Simulation summary

PBE+D3(BJ) gives a neutral S vacancy in MoSSe (P-6m2) (24-atom cell, from the pure elements) a defect formation energy of 3.5 eV.
PBEsol gives the (100) surface of KLaHf2O6 (I-42m) (8.5 Å film) a calculated bandgap energy of 3.6 eV.
PBE predicts that monoclinic Ta₄Nb₂CN₅ (Pm) has a length of lattice vector a of 5.235 Å, a unit-cell parameter b of 2.923 Å, a cell parameter along the c axis of 9.139 Å, a ρ of 11.77 g/cc, an average nearest-neighbor distance of 2.093 Å and a conventional unit-cell parameter β of 90.04 deg.
PBE gives In substituting for Pb in tetragonal PbTiO3 (P4mm) (16.7% In) (remark: doubtful) a highest spin magnetic moment among all atomic sites of 0.169 μ_B.
PBEsol gives the neutral point defect V_In in rhombohedral ScInAl₂O₆ (R3) (simulation box of 40 atoms) a total spin moment per cell of 3 μ_B and a highest spin magnetic moment among all atomic sites of 0.294 μ_B.
optB86b-vdW predicts that cubic Li₂MgTl (Fm3̄m) has a calculated bandgap energy of 0.0 eV.
PW91 gives the (110) surface of fluorite-type CoSi2 (Fm-3m) (7.5 Å film) a density of states N(E) averaged over approximately EF ± 0.2 eV of 0.645 states/eV per atom.
PBEsol gives OI-HfO₂ (001) (d_slab = 5.0 Å) an EA of 4.1 eV. In experiments on HfO2 (phase not stated), the electron affinity is 2.5 eV.
PBEsol predicts that the neutral point defect Au_Li in cubic Li₂AuCd (Fm3̄m) (simulation box of 32 atoms) has a density of states N(E) averaged over approximately EF ± 0.4 eV of 0.276 states/eV per atom.
TPSS gives a two-dimensional (2D) nanosheet of HfZrSeS₃ an EA of 5.3 eV.
PET-OMat-S (machine-learned potential) predicts that the point defect Bi_S in rock-salt CdS (Fm3̄m) (1/16 substitution) has a substitution energy of 2.7 eV.
PBE gives rhombohedral Li₂TaNbO₆ (R3) (remark: doubtful) an effective mass of electrons of 3.18 m_0.
PBE+D3(BJ) gives a two-dimensional (2D) nanosheet of monoclinic NbWS₄ (Pm) (thickness 1 layer) an average nearest-neighbor distance of 2.431 Å, an out-of-plane distance between the outermost atoms of 3.172 Å, a length of lattice vector a of 3.233 Å and a unit-cell parameter b of 11.24 Å.
r2SCAN+rVV10 predicts that triclinic Li₄SeSO₈ (P1̄) (remark: doubtful: it includes the strain energy of another functional's geometry) has a formation energy per atom of -1.9 eV atom⁻¹.
PBEsol gives hexagonal close-packed Al (112̄0) (d_slab = 10.0 Å) (remark: doubtful: it includes the strain energy of another functional's geometry) an E_surf of 1.1 J/m^2. Measurements on Al (Fm-3m) find a mean surface energy of 0.98 J/m².
PBEsol gives the neutral point defect Cdᵢ in cubic CdZnIn₄O₈ (F4̄3m) (simulation box of 28 atoms) a largest displacement of a host atom of 1.673 Å.